DFT results

Calculations on Ba3MgS9Ta2 (P-3m1) with MACE-MPA-0 (machine-learned potential) yield a bulk modulus K of 57 GPa. With r2SCAN, we obtain for CrH6La (R-3m) (remark: not the ground state) a bulk modulus K of 60 GPa. With SevenNet-0 (machine-learned potential), we obtain for NiRh2 (C2/m) a bulk modulus K of 262 GPa. With PET-OMat-S (machine-learned potential), we obtain for Cd3MnS3Se (P4/mmm) (remark: not the ground state) a bulk modulus K of 71 GPa.